With MACE-MPA-0 (machine-learned potential), we obtain for the (001) surface of TaO2 in P21/c (7.6 Å film) a γ_surf of 0.97 J/m².